Computed values

| compound | space group | theory | magnetic moment per atom [μ_B/atom] |
|---|---|---|---|
| La2O5Sr2 | #63 | GGA-PBEsol | 0.00 |
| PbZn11 | #141 | r²SCAN | 0.00 |
| L21 Co2GaTa | - | r²SCAN | 0.50 |
| Ba3O9PbTa2 | #164 | r²SCAN | 0.00 |
| Ir14Ni | #136 | r²SCAN | 0.00 |
| Cu6Ga6Sr | #71 | r²SCAN | 0.00 |
| La2N6SrTa2 | #139 | HSEsol | 0.00 |
| HIrO3 | #15 | r²SCAN | 0.00 |